Calculations on an ordered monolayer of the carboxylic acid C9H18O2 (R-COOH → RCOO* + ½ H2, R = octyl) on bare Ru(0001) (5.29 molecules per nm², 1 per cell) with optB88-vdW on rev-vdW-DF2 geometries (remark: this kind of calculation missed its lab check; such changes were mostly too negative; noisy by about 0.05 eV) yield a ΔΦ of -1.79 eV.
Calculations on an ordered monolayer of the thiol C11H24OS (R-SH → RS* + ½ H2, R = 11-hydroxyundecyl) on bare (111)-oriented copper surface (3.64 molecules per nm², 1 per cell) with rev-vdW-DF2 (remark: this kind of calculation missed its lab check; without the metal adatoms that real thiolates bind; such changes were mostly too negative) yield a ΔΦ of -1.20 eV.
With BEEF-vdW on rev-vdW-DF2 geometries, we obtain for an ordered monolayer of the thiol C4H10S (R-SH → RS* + ½ H2, R = butyl) on bare (111)-oriented nickel surface (4.81 molecules per nm², 1 per cell) (remark: this kind of calculation missed its lab check; such changes were mostly too negative) a ΔΦ of -1.47 eV.
Calculations on an ordered monolayer of the alcohol C18H38O (R-OH → RO* + H*, R = octadecyl, H* on a surface anion) on bare (001) surface of the monoclinic polymorph of HfO₂ (2.53 molecules per nm², 2 per cell) with rev-vdW-DF2 (remark: this kind of calculation missed its lab check; such changes were mostly too negative) yield a work function change upon coating (vacuum level shift, no band bending) of -1.14 eV.